Calculations on an O atom (bonded to 2 In and 2 Zn; 3.19 Å from the defect) at an O vacancy (charge 0; the missing O was bonded to 1 In and 3 Zn; nearest metals Zn at 1.6 Å, Zn at 1.8 Å, Zn at 1.8 Å, In at 2.6 Å and Zn at 3.1 Å) in amorphous InZnO_x (In/Zn = 1/3) with HSE06 on r2SCAN geometries (remark: such values missed their lab check; a learned potential made the glass) yield a ¹⁷O C_Q of -2.04 MHz.
With LAK on r2SCAN geometries, we obtain for an O atom (bonded to 4 Zn at 1.90 to 1.99 Å) in amorphous GaZnO_x (Ga/Zn = 1/5) (defect-free, melt-quenched sample 7) (remark: such values missed their lab check; a learned potential made the glass) a ¹⁷O C_Q of 2.34 MHz.